First-principles data

- (100)-oriented tetragonal In4GaAs5 surface (space group No. 82), 14.2 Å film: GGA-PBEsol ionisation energy 4.70 eV